First-principles data

a collision-limit estimate on ωB97M-V//PBE0-D3(BJ) with Lindemann falloff predicts that the gas-phase reaction CH3C(CH2)NH2 → CH3C(CH2)NH + H (remark: not checked against measurements) has a lg(k_upper / s⁻¹) at 300 °C, 100 Pa of N2 of -17.6.

a collision-limit estimate on PBE0-D3(BJ) with Lindemann falloff gives the gas-phase reaction Ru(EtCp)(dmpd) → Ru(cyclo[C(CH2)CHCHCHCH])(dmpd) + CH3 (dmpd: 2,4-dimethylpentadienyl) (remark: not checked against measurements) a lg(k_upper / s⁻¹) at 300 °C, 100 Pa of N2 of -10.5.

a collision-limit estimate on ωB97M(2)//PBE0-D3(BJ) with Lindemann falloff gives the gas-phase reaction TaH3Cp2 → TaH2Cp2 + H (remark: not checked against measurements) a lg(k_upper / s⁻¹) at 300 °C, 100 Pa of N2 of -7.8.

a collision-limit estimate on ωB97M(2)//PBE0-D3(BJ) with Lindemann falloff predicts that the gas-phase reaction Al(dmap)I2 → Al(dmap)I + I (dmap: 1-dimethylamino-2-propoxide) (remark: not checked against measurements) has a lg(k_upper / s⁻¹) at 300 °C, 100 Pa of N2 of -16.6.

transition-state theory on PBE0-D3(BJ) with Lindemann falloff gives the gas-phase reaction SiH3N(C(CH3)(NCH(CH3)2))(CH(CH3)2) → HiPr-amd + SiH2 (HiPr-amd: N,N'-diisopropylacetamidine) (remark: the same calculation in ωB97M-V missed its lab check on main-group rates; the saddle lies below the separated products) a lg(k_upper / s⁻¹) at 300 °C, 100 Pa of N2 of -6.2.

a collision-limit estimate on ωB97M-V//PBE0-D3(BJ) with Lindemann falloff gives the gas-phase reaction SiF(CH3)3 → SiF(CH3)2 + CH3 (remark: not checked against measurements) a lg(k_upper / s⁻¹) at 300 °C, 100 Pa of N2 of -18.0.

a collision-limit estimate on ωB97M(2)//PBE0-D3(BJ) with Lindemann falloff predicts that the gas-phase reaction Ru(EtCp)(dmpd) → Ru(dmpd) + EtCp (dmpd: 2,4-dimethylpentadienyl) (remark: not checked against measurements; far from the other functionals) has a lg(k_upper / s⁻¹) at 300 °C, 100 Pa of N2 of -29.5.

a collision-limit estimate on CCSD(T)//PBE0-D3(BJ) with Lindemann falloff gives the gas-phase reaction Ni(CH2CHCH2)Cp → NiCp + CH2CHCH2 (remark: not checked against measurements; a large T1 diagnostic; the program warned about an electronic state) a lg(k_upper / s⁻¹) at 300 °C, 100 Pa of N2 of -12.5.

a collision-limit estimate on CCSD(T)//PBE0-D3(BJ) with Lindemann falloff predicts that the gas-phase reaction AlHF2 → AlF2 + H (remark: not checked against measurements) has a lg(k_upper / s⁻¹) at 300 °C, 100 Pa of N2 of -20.2.

a collision-limit estimate on r²SCAN-D4//PBE0-D3(BJ) with Lindemann falloff gives the gas-phase reaction Al(CH2CHCH2)(N(CH3)2)2 → Al(N(CH3)2)2 + CH2CHCH2 (remark: not checked against measurements) a lg(k_upper / s⁻¹) at 300 °C, 100 Pa of N2 of -3.7.

a collision-limit estimate on ωB97M-V//PBE0-D3(BJ) with Lindemann falloff predicts that the gas-phase reaction Ni(CO)4 → Ni(CO)3 + CO (remark: not checked against measurements; unsure, as CCSD(T) disagrees) has a lg(k_upper / s⁻¹) at 300 °C, 100 Pa of N2 of 5.4.

a collision-limit estimate on r²SCAN-D4//PBE0-D3(BJ) with Lindemann falloff gives the gas-phase reaction CH3NC(CH3)NCH2 → CH3C(N)NCH2 + CH3 (remark: not checked against measurements) a lg(k_upper / s⁻¹) at 300 °C, 100 Pa of N2 of -7.3.